First-principles data

Crystal; System; Functional; Remark; Result
interstitial H near the interface of orthorhombic HfO2(100) on amorphous SiO2; 0.7 Å into the amorphous SiO2 from interface 1, bonded to 1 O at charge +1, bonded to 1 Si at charge -1; TASK; "one site in one model; a metastable level in HSE06; the same calculation in HSE06 missed its lab check"; transition level above valence band of orthorhombic HfO2 (0/-1) 0.12 eV
gaseous SiCl2(OH2); name: aquadichlorosilicon; binary-encounter-Bethe (BEB) theory on G0W0 levels//ωB97X-D3(BJ); not checked against measurements; electron energy at the peak of the ionization cross section 68 eV
substrate-free Hf0.5Zr0.5O2 film with a thickness of 4 cation layers, cut parallel to the (100) plane of the polar Pca21 crystal; spontaneous polarization along c, Hf and Zr on alternating atomic planes, 2:1 F-for-O exchange, 2 O replaced per 26 Å² of each surface; r2SCAN on r2SCAN+rVV10 geometries; "not checked against measurements; the bare film is only metastable"; energy change from the bare film (per O replaced by 2 F, taking up HF and giving off H2O, negative if favorable) -2.224 eV
O at the Σ9 (221)[1-10] symmetric tilt grain boundary in fcc Ir; substituting for Ir, 1.13 solute atoms per nm²; r2SCAN + Landauer transport; "this method missed its lab check on pure metals' clean boundaries; may not be converged"; "specific resistance added to the clean boundary's 0.052 fΩ m²; specific resistance 0.686 fΩ m²; mean electron reflection probability 57.3 %; Landauer conductance per area 0.8353 ×10¹⁵ S/m²"